First-principles data

Q: What does PBEsol+SOC give for the (110) face of tetragonal Ni4Zn in I4/m (3.9 Å slab)?
A: The magnetic moment is 0.41 Bohr magnetons per atom.

Task: estimate the HISS result for hexagonal CVZr2 in P63/mmc.
Answer: magnetic moment 0.34 Bohr magnetons per atom

Q: What does HSEsol give for the (11-20) face of trigonal CoFe2Ni3 in P-3m1 (7.4 Å slab) (remark: doubtful: the cells may be in different spin or electronic states, so their differences needn't come from the stated change)?
A: The magnetic moment is 1.80 Bohr magnetons per atom.

Task: estimate the HSE06 result for a (100) film of Ir3W (thickness ≈ 9 Å, indexed as {0001} in the underlying hexagonal cell, Co substituted for the outermost Ir).
Answer: magnetic moment 0.58 Bohr magnetons per atom

Q: What does HSEsol give for Ga2MnWO8 in Cmmm?
A: The magnetic moment is 0.25 Bohr magnetons per atom.

Q: What does r²SCAN give for rhombohedral Co4FeNi2 in R3m?
A: The magnetic moment is 1.64 Bohr magnetons per atom.

Task: estimate the EV93 result for the (001) face of orthorhombic NiO5Ti2 in Cmcm (9.8 Å slab).
Answer: magnetic moment 0.25 Bohr magnetons per atom

Q: What does r²SCAN give for the (110) face of tetragonal Ni5Pt in P4/mmm (5.5 Å slab)?
A: The magnetic moment is 0.76 Bohr magnetons per atom.

Q: What does PBEsol give for the (11-20) face of hexagonal Co4NiPt in P6/mmm (4.0 Å slab)?
A: The magnetic moment is 1.42 Bohr magnetons per atom.

Task: estimate the r²SCAN result for hexagonal CoNiRu2 in P-6m2.
Answer: magnetic moment 0.23 Bohr magnetons per atom

Task: estimate the optPBE-vdW result for the (110) surface of IrCoCuAl in F-43m (8.2 Å film).
Answer: magnetic moment 0.35 Bohr magnetons per atom

Q: What does PBEsol give for the (010) surface of FePd2Ni6 in C2/m (5.3 Å film)?
A: The magnetic moment is 0.88 Bohr magnetons per atom.